Simulation summary

At the MVS level, a (001)-oriented surface of cesium aluminum selenide (CsAlSe₂) (C2/c) (5.5 Å thin film) shows an electron affinity (EA) of 1.50 eV.
According to r2SCAN, a (001)-oriented slab of iridium bismuth oxide (IrBiO₄) (about 7 Å thick, orientation given in the ordered crystal's axes, with phosphorus in place of the outermost bismuth) has an electron affinity (EA) of 7.14 eV.
At the r2SCAN level, a (110)-oriented surface of barium bismuth sulfide (Ba₂Bi₂S₅) (C2/m) (9.7 Å thin film) shows an electron affinity (EA) of 2.31 eV.
At the PBEsol level, the (010) surface of InGaPAs (Pmm2) (10.2 Å film) shows an electron affinity (EA) of 4.31 eV.
At the LDA level, a (100)-oriented surface of strontium tin sulfide (SrSnS₂) (P2₁/m) (8.4 Å thin film) shows an electron affinity (EA) of 3.35 eV.
According to sX-LDA, a (112̄0)-oriented surface of strontium gold phosphide (SrAuP) (P6₃/mmc) (8.6 Å thin film) has an electron affinity (EA) of 3.17 eV.
At the PBEsol level, the (112̄0) ordered Mg₀.₂₅Cd₀.₇₅Se₀.₇₅Te₀.₂₅ surface (P3m1) (10.9 Å thin film) shows an electron affinity (EA) of 4.14 eV.
At the LDA level, the (100) Ga1 Mg1 N1 O1 surface (Pca2₁) (14.0 Å thin film) shows an electron affinity (EA) of 3.69 eV.
According to HISS, the (11-20) surface of Cd2Zn3STe4 (R3m) (8.6 Å film) has an electron affinity (EA) of 3.40 eV.
At the r2SCAN level, the (010) antipolar orthorhombic ZrO₂ surface (15.1 Å thin film) shows an electron affinity (EA) of 3.37 eV. In the lab, ZrO2 (phase not stated) shows an electron affinity of 2.4 eV.
According to PBEsol, a (010)-oriented surface of sodium gold selenide (NaAuSe₂) (P2₁/c) (12.5 Å thin film) has an electron affinity (EA) of 4.52 eV.
At the HSEsol level, the (100) surface of Hg2ZnSTe2 (I-4m2) (8.7 Å film) shows an electron affinity (EA) of 4.26 eV.
At the HSE06 level, a Cu-on-Ge substitution in a sheet of Ge1 S1 (1-in-16 replacement) (remark: doubtful) shows an electron affinity (EA) of 6.13 eV.
At the WC level, the (110) intermetallic LiScAuAl surface (F4̄3m) (4.5 Å thin film) shows an electron affinity (EA) of 3.44 eV.
According to HSE06, the (001) Cu1 Ga1 O1 S1 surface (P2₁/c) (14.7 Å thin film) has an electron affinity (EA) of 3.78 eV.
According to BLYP, the (110) zircon-type ScVO₄ surface (12.0 Å thin film) has an electron affinity (EA) of 4.76 eV.